## L10 PdHg
LDA results
calculated electronic band gap: 0.00 eV

## Sr8MgMn3Ge8O4S24 (space group I-4)
r²SCAN results
remark: the magnetic order is undecided
largest atom-resolved magnetic moment: 4.19 μB
magnetic polarization J: 0.05 T
E(lowest non-FM order) − E(FM): -8 meV per magnetic atom

## epsilon-indium monoselenide
a fit to the RPA's screening (on r²SCAN's bands) results
screening wavenumber: 1.16 Å⁻¹

## Hf2InGa2(100) (space group P4/mbm)
r²SCAN results
surface energy: 1.34 J/m^2